Within r2SCAN meta-GGA, a Zn atom (bonded to 4 O at 1.94 to 2.06 Å) (the higher in coupling of 2 such) in amorphous Ga-Zn oxide (Ga:Zn = 1:5) (defect-free, quenched sample 4) (remark: such values missed their lab check; a learned potential made the glass; the sign means little, as η is near 1) is found to have a zinc-67 quadrupolar coupling C_Q of -16.9 MHz and an EFG asymmetry parameter η of 0.99.
Within r2SCAN meta-GGA, a Zn atom (bonded to 4 O at 1.94 to 2.08 Å) in amorphous Ga-Zn mixed oxide with a molar Ga-to-Zn ratio of 1:1 (undefected host, quenched structure no. 3) (remark: such values missed their lab check; a learned potential made the glass) is found to have a zinc-67 quadrupolar coupling C_Q of 12.9 MHz and an EFG asymmetry parameter η of 0.44.
Within r2SCAN meta-GGA, a Zn atom (bonded to 4 O; to 5 O without the defect; 2.36 Å from the defect) at an O vacancy (charge +2; the missing O was bonded to 3 In and 1 Zn; nearest metals In at 2.2 Å, Zn at 2.4 Å, In at 2.4 Å, In at 2.5 Å and Zn at 2.8 Å) in amorphous In-Ga-Zn oxide (In:Ga:Zn = 2:1:3) (remark: such values missed their lab check; a learned potential made the glass) is found to have a zinc-67 quadrupolar coupling C_Q of -19.5 MHz and an EFG asymmetry parameter η of 0.38.
A Zn atom (bonded to 3 O; to 4 O without the defect; 3.94 Å from the defect) at interstitial H (charge -1; as a hydroxyl; nearest metals Ga at 2.5 Å, Zn at 2.6 Å, Zn at 2.7 Å, Zn at 2.8 Å and Ga at 2.8 Å) in amorphous Ga-Zn mixed oxide with a molar Ga-to-Zn ratio of 1:2 was studied in LAK on r2SCAN geometries (remark: such values missed their lab check; a learned potential made the glass; metals trap two of the electrons, and in HSE06 such forms are almost never as stable as charge +1), where its zinc-67 quadrupolar coupling C_Q equals 38.9 MHz.
A Zn atom (neighbours O at 1.95, 1.96 and 2.02 Å; H at 1.62 Å; nearest metal Zn at 2.65 Å; 1.62 Å from the defect) at an O vacancy holding one H (charge -1; as H on metal; the missing O was bonded to 3 Zn; nearest metals Zn at 1.7 Å, Zn at 1.7 Å, Zn at 2.8 Å, Zn at 3.1 Å and In at 3.1 Å) in amorphous In-Zn mixed oxide with a molar In-to-Zn ratio of 1:2 was studied in LAK on r2SCAN geometries (remark: such values missed their lab check; a learned potential made the glass; it may ionize in a larger cell; metals trap two of the electrons, and in HSE06 such forms are almost never as stable as charge +1; includes a lasting rearrangement of the glass), where its zinc-67 quadrupolar coupling C_Q equals 19.0 MHz and its EFG asymmetry parameter η equals 0.78.
A Zn atom (bonded to 4 O; 3.98 Å from the defect) at interstitial H (charge +1; as a hydroxyl; nearest metals In at 2.6 Å, In at 2.7 Å, In at 3.0 Å, In at 3.1 Å and In at 3.1 Å) in amorphous In-Zn mixed oxide with a molar In-to-Zn ratio of 2:1 was studied in LAK on r2SCAN geometries (remark: such values missed their lab check; a learned potential made the glass; includes a lasting rearrangement of the glass), where its zinc-67 quadrupolar coupling C_Q equals 16.1 MHz.
A Zn atom (bonded to 4 O; 3.64 Å from the defect) at an O vacancy holding two H (charge +2; as one H on metal and a hydroxyl; the missing O was bonded to 2 Ga and 1 Zn; nearest metals Ga at 1.7 Å, Zn at 2.0 Å, Ga at 2.5 Å, Zn at 2.9 Å and Ga at 3.1 Å) in amorphous Ga-Zn oxide (Ga:Zn = 2:1) was studied in LAK on r2SCAN geometries (remark: such values missed their lab check; a learned potential made the glass; includes a lasting rearrangement of the glass), where its zinc-67 quadrupolar coupling C_Q equals -21.1 MHz.
Within LAK on r2SCAN geometries, a Zn atom (bonded to 4 O; 3.37 Å from the defect) at an O vacancy (charge 0; the missing O was bonded to 1 In and 3 Zn; nearest metals Zn at 1.7 Å, Zn at 1.9 Å, Zn at 2.0 Å, In at 2.6 Å and Zn at 3.1 Å) in amorphous In-Zn mixed oxide with a molar In-to-Zn ratio of 1:5 (remark: such values missed their lab check; a learned potential made the glass; it may ionize in a larger cell) is found to have a zinc-67 quadrupolar coupling C_Q of -7.6 MHz.
Within LAK on r2SCAN geometries, a Zn atom (bonded to 5 O; 3.73 Å from the defect) at interstitial H (charge -1; as H on metal; nearest metals Ga at 1.6 Å, Zn at 1.8 Å, Ga at 2.9 Å, Ga at 3.2 Å and In at 3.4 Å) in non-crystalline In–Ga–Zn oxide with [In]:[Ga]:[Zn] = 3:2:1 (remark: such values missed their lab check; a learned potential made the glass; usually not the lowest form at this charge) is found to have a zinc-67 quadrupolar coupling C_Q of 22.7 MHz.
Within HSE06 on r2SCAN geometries, a Zn atom (bonded to 4 O; 3.39 Å from the defect) at an O vacancy holding one H (charge +1; as H on metal; the missing O was bonded to 1 In, 1 Ga and 2 Zn; nearest metals Zn at 1.9 Å, Zn at 2.0 Å, Ga at 2.4 Å, In at 2.4 Å and Zn at 2.9 Å) in non-crystalline In–Ga–Zn oxide with [In]:[Ga]:[Zn] = 1:3:6 (remark: such values missed their lab check; a learned potential made the glass; the sign means little, as η is near 1) is found to have a zinc-67 quadrupolar coupling C_Q of -12.3 MHz.
A Zn atom (bonded to 4 O; 3.64 Å from the defect) at interstitial H (charge -1; as H on metal; nearest metals In at 1.8 Å, In at 2.7 Å, Zn at 2.9 Å, In at 2.9 Å and Zn at 3.5 Å) in amorphous In-Zn oxide (In:Zn = 1:1) was studied in LAK on r2SCAN geometries (remark: such values missed their lab check; a learned potential made the glass; the structure isn't a minimum in HSE06; usually not the lowest form at this charge; the sign means little, as η is near 1), where its zinc-67 quadrupolar coupling C_Q equals 7.7 MHz.
Within HSE06 on r2SCAN geometries, a Zn atom (bonded to 4 O; 3.05 Å from the defect) at interstitial H (charge -1; as H on metal; nearest metals Zn at 1.6 Å, In at 1.9 Å, Zn at 2.7 Å, Zn at 3.0 Å and Zn at 3.1 Å) in amorphous In-Zn mixed oxide with a molar In-to-Zn ratio of 1:3 (remark: such values missed their lab check; a learned potential made the glass; usually not the lowest form at this charge) is found to have a zinc-67 quadrupolar coupling C_Q of 25.3 MHz.